amorphous InGaZnO4 (a-InGaZnO4), O atom (neighbours Ga at 1.85 Å (which has 4 O), Zn at 2.05 Å (4 O), Zn at 2.13 Å (5 O), In at 2.15 Å (5 O); 3.01 Å from the defect) at an O vacancy (charge 0; the missing O was bonded to 1 In, 1 Ga and 1 Zn; nearest metals Ga at 1.8 Å, In at 2.1 Å, Zn at 2.4 Å, Ga at 2.8 Å and Ga at 3.2 Å) by r2SCAN meta-GGA (remark: not checked against measurements; a learned potential made the glass; it may ionize in a larger cell; with the core hole its sign may differ) -> initial-state O 1s binding energy relative to the average for oxygen in the defect-free film 0.38 eV, change in the atom's initial-state O 1s binding energy on introducing the defect 0.26 eV